Computed values

Calculations on Tl$_{3}$PtRb (space group Pm$\bar{3}$m) with r²SCAN yield a D$_{calc}$ of 9.18 g cm⁻³, an energy of cohesion of 2.62 eV per atom and a Fermi-level density of states of 0.67 per eV per atom.
Calculations on LiInSiTe4 (space group I-4) with r2SCAN+rVV10 yield a D$_{calc}$ of 4.92 g cm⁻³, a formation energy with respect to competing phases of 9 meV/atom and an energy of cohesion of 3.19 eV per atom.
With r²SCAN, we obtain for La$_{2}$SiAs$_{3}$ (space group Ibam) a D$_{calc}$ of 5.93 g cm⁻³, an energy of cohesion of 4.33 eV per atom and a Fermi-level density of states of 0.65 per eV per atom.
Calculations on Na2W4O13 (space group Fmm2) with r2SCAN+U yield a D$_{calc}$ of 6.90 g cm⁻³ and a formation energy with respect to competing phases of 51 meV/atom.
With r²SCAN, we obtain for Ag2PdCl6 (space group P-31m) a D$_{calc}$ of 4.49 g cm⁻³, a formation energy with respect to competing phases of 20 meV/atom and an energy of cohesion of 2.57 eV per atom.
With r²SCAN, we obtain for Ni$_{3}$TeI$_{5}$ (space group P31m) a D$_{calc}$ of 5.67 g cm⁻³ and an energy of cohesion of 2.73 eV per atom.
With r2SCAN+rVV10, we obtain for zinc blende AgI a D$_{calc}$ of 5.63 g cm⁻³, a formation energy with respect to competing phases of 22 meV/atom and an energy of cohesion of 2.56 eV per atom. Experiment gives it a density of 5.688 g/cm³ (miersite, X-ray density). Experiment gives AgI (phase not stated) a cohesive energy of 109 kcal/mol, or 2.36 eV per atom.
Calculations on RhTc$_{3}$ (space group P6$_{3}$/mmc) with r²SCAN yield a D$_{calc}$ of 11.73 g cm⁻³, a formation energy with respect to competing phases of -76 meV/atom, an energy of cohesion of 6.23 eV per atom and a Fermi-level density of states of 0.88 per eV per atom.
With r²SCAN, we obtain for Au$_{5}$Ag$_{2}$Rb$_{3}$ (space group Cmmm) a D$_{calc}$ of 8.67 g cm⁻³, an energy of cohesion of 2.76 eV per atom and a Fermi-level density of states of 0.19 per eV per atom.
Calculations on PtPd$_{2}$Cu$_{3}$Tl$_{2}$O$_{8}$ (space group Pmm2) with r2SCAN+rVV10 yield a D$_{calc}$ of 9.99 g cm⁻³, a formation energy with respect to competing phases of 142 meV/atom, an energy of cohesion of 4.07 eV per atom and a Fermi-level density of states of 0.32 per eV per atom.
Calculations on CsAs$_{4}$O$_{6}$F (space group Pm) with rev-vdW-DF2 yield a D$_{calc}$ of 3.80 g cm⁻³ and a formation energy with respect to competing phases of 92 meV/atom.
With r²SCAN, we obtain for Mo$_{2}$ThSi$_{2}$C (space group P4/mmm) a D$_{calc}$ of 8.51 g cm⁻³, a formation energy with respect to competing phases of -49 meV/atom, an energy of cohesion of 6.24 eV per atom and a Fermi-level density of states of 0.41 per eV per atom.
With r2SCAN+rVV10, we obtain for GaPb$_{2}$Cl$_{7}$ (space group Pmn2$_{1}$) a D$_{calc}$ of 4.26 g cm⁻³, a formation energy with respect to competing phases of 15 meV/atom and an energy of cohesion of 3.26 eV per atom.
Calculations on Heusler LaAu2In (space group Fm-3m) with PBE yield a D$_{calc}$ of 11.29 g cm⁻³, a formation energy with respect to competing phases of -44 meV/atom, an energy of cohesion of 3.87 eV per atom and a Fermi-level density of states of 0.49 per eV per atom.
With r²SCAN, we obtain for B2 RhTi (space group Pm$\bar{3}$m) a D$_{calc}$ of 8.48 g cm⁻³, a formation energy with respect to competing phases of 46 meV/atom, an energy of cohesion of 5.83 eV per atom and a Fermi-level density of states of 1.38 per eV per atom. Measurements on RhTi (phase not stated) find a density of 8.31 g/cm³.
Calculations on thortveitite (Sc$_{2}$Si$_{2}$O$_{7}$) (space group C2/m) with PBE yield a D$_{calc}$ of 3.31 g cm⁻³, a formation energy with respect to competing phases of -20 meV/atom and an energy of cohesion of 6.72 eV per atom. Experiment gives it a density of 3.3 g/cm³ (thortveitite).
With r2SCAN+U, we obtain for K$_{2}$FeSO$_{4}$F$_{2}$ (space group P2$_{1}$/m) a D$_{calc}$ of 2.92 g cm⁻³ and a formation energy with respect to competing phases of 14 meV/atom.
Calculations on UAuP (space group P63/mmc) with PBE yield a D$_{calc}$ of 12.68 g cm⁻³, a formation energy with respect to competing phases of 334 meV/atom, an energy of cohesion of 4.60 eV per atom and a Fermi-level density of states of 1.47 per eV per atom.
Calculations on TaLuRa$_{2}$O$_{6}$ (space group Fm$\bar{3}$m) with r²SCAN yield a D$_{calc}$ of 9.88 g cm⁻³, a formation energy with respect to competing phases of -96 meV/atom and an energy of cohesion of 6.64 eV per atom.
Calculations on LuSe$_{2}$ (space group P4/nmm) with r²SCAN yield a D$_{calc}$ of 8.38 g cm⁻³, a formation energy with respect to competing phases of 111 meV/atom, an energy of cohesion of 4.76 eV per atom and a Fermi-level density of states of 0.13 per eV per atom.
Calculations on BeNaN (space group Pnma) with r²SCAN yield a D$_{calc}$ of 2.41 g cm⁻³, a formation energy with respect to competing phases of 143 meV/atom and an energy of cohesion of 3.82 eV per atom.
With r²SCAN, we obtain for Sn$_{2}$K$_{2}$O$_{3}$ (space group I2$_{1}$3) a D$_{calc}$ of 4.13 g cm⁻³, a formation energy with respect to competing phases of -56 meV/atom and an energy of cohesion of 3.98 eV per atom. Experimentally, Sn2K2O3 (rhombohedral, R-3m) has a density of 3.98 g/cm³.
With r²SCAN, we obtain for Ca3Be23Si4 (space group P321) a D$_{calc}$ of 2.04 g cm⁻³, an energy of cohesion of 3.74 eV per atom and a Fermi-level density of states of 0.23 per eV per atom.
Calculations on VCuAg2Te4 (space group P-42m) with r²SCAN yield a D$_{calc}$ of 5.77 g cm⁻³, a formation energy with respect to competing phases of 28 meV/atom and an energy of cohesion of 3.17 eV per atom.